Task: estimate the HSE06 result for a Co_Ag center in AgAlO2 (silver aluminum oxide) (#33) (1 in 8) (remark: doubtful: it includes the strain energy of another functional's geometry).
Answer: substitution energy E_sub -0.50 eV

Q: What does HSE06 give for a Zn_Si center in La2Ni2GeSi (#99) (1 in 4)?
A: The substitution energy E_sub is 1.09 eV.